According to HSE, Ca2Ba2As2O in #139 has a theoretical band gap of 1.08 eV.

According to r²SCAN, VMg2O4 in #141 (remark: the magnetic order is undecided) has a largest atomic moment of 0.75 μB, a magnetisation of 0.16 T and a lead of parallel spins over the best other order of 0.0 meV per magnetic atom.

According to r2SCAN+rVV10, GaNbCo2 in #225 has a density of 9.04 g/cm³, an energy above competing phases of -108 meV/atom, a cohesive energy of 5.28 eV/atom and a states at Fermi level of 0.20 per eV per atom.

At the r²SCAN level, KCs2AsF6 in #225 shows a shear modulus of 17 GPa and a Young's modulus of 45 GPa.